DFT results

When trigonal LaTiSbO6 (P312) (temperature: 300, carriers: electrons, doping: 19) is calculated with strained cells' stresses (r²SCAN+rVV10), the longitudinal modulus, as AMSET was given it is 224 GPa.